| formula | symmetry | theory | BTE-calculated LTC along the a axis at room temperature using r2SCAN [W/(m K)] | κ_lat,b (300 K, BTE, r2SCAN) [W/(m K)] | phonon thermal conductivity along the c axis at room temperature from r2SCAN Boltzmann transport calculations [W/(m K)] | phonon mean free path at 50% cumulative lattice thermal conductivity at room temperature (BTE, r2SCAN) [nm] | direction-averaged phonon thermal conductivity of the isotopically pure crystal at room temperature from the Boltzmann transport equation with r2SCAN [W/(m K)] | four-phonon contribution to the total scattering rate of heat-carrying phonons at room temperature (BTE, r2SCAN) [%] |
|---|---|---|---|---|---|---|---|---|
| rhombohedral Li8O6Pd | R-3 | DFT (r2SCAN) | 4.74 | 4.74 | 5.71 | 24.0 | 5.10 | 13.3 |
| monoclinic Be2MgS3 | Cc | DFT (r2SCAN) | 22.16 | 22.03 | 22.64 | 121.6 | 22.86 | 4.2 |